Calculated properties

compound; system; theory; remark; base-10 logarithm of the reactive sticking coefficient, 250 °C
bare TiN(100); "reaction [C4H9S]* + Y(MeCp)3 → MeCp* + [C4H9S]Y(MeCp)2 (Y(MeCp)3 = tris(methylcyclopentadienyl)yttrium) at a full inhibitor layer of butanethiol (bound by BuSH → C4H9S* + ½ H2; 5.6 per nm²), 1.78 nm² cell, gas at 10 Pa"; transition-state theory on optB88-vdW//r2SCAN+rVV10; "not checked against measurements; an inhibitor lifts off the surface, over an unknown barrier; from a constrained structure, not a true saddle; the reference layer relaxed to a lower form; with estimated vibrations"; -46.7